Calculated properties

compound, symmetry, case, theory, remark, result
BaVF6, R-3, -, WC, doubtful: it includes the strain energy of another functional's geometry, enthalpy of formation -3.42 eV per atom
monoclinic CaCd₃Zn₂N₂As₂, Pm, -, DFT (PBEsol), -, enthalpy of formation -0.09 eV per atom
(11-20)-oriented rhombohedral CaLa₂P surface, R-3m, slab thickness = 6.0 Å, vdW-DF-C09, -, electron work function 2.03 eV
monoclinic Sn₂Ge₁₁Si₃, Pm, "neutral silicon antisite on the germanium site (SiGe) (site 5 of 11), 32-atom simulation cell, with respect to the elemental phases", MACE-MPA-0 (machine-learned potential), -, formation energy E_f 0.10 eV